DFT results

Compound, Case, Theory, Remark, ⁶⁷Zn NQCC (C_Q) [MHz]
amorphous InGaZnO₄, "Zn atom (bonded to 4 O; 3.39 Å from the defect) at an O vacancy holding one H (charge -1; as H on metal; the missing O was bonded to 3 In and 1 Zn; nearest metals Zn at 1.5 Å, Zn at 1.7 Å, Zn at 1.8 Å, Zn at 2.4 Å and Zn at 3.2 Å)", LAK on r²SCAN geometries, "such values missed their lab check; a learned potential made the glass; metals trap two of the electrons, and in HSE06 such forms are almost never as stable as charge +1; includes a lasting rearrangement of the glass", -19.6